DFT results

At the DFT-r2SCAN level, FeNiPt (Cm) shows a plasma frequency of 5.48 eV, a rms Fermi velocity of 4.52 ×10⁵ m/s, a resistivity times mean free path of 10.3 ×10⁻¹⁶ Ω m², a lowest plasma frequency of 5.36 eV, a highest plasma frequency of 5.65 eV and a resistivity times mean free path along best axis of 9.49 ×10⁻¹⁶ Ω m².